Crystal	System	Method	Remark	Segregation energy from the same sort of site in bulk NiSi (negative if bound) at the most stable site [eV]
interstitially F-doped (011) twin boundary in MnP-type NiSi	GB solute coverage = 1.51 atoms nm⁻²	r2SCAN meta-GGA	not checked against measurements	-0.55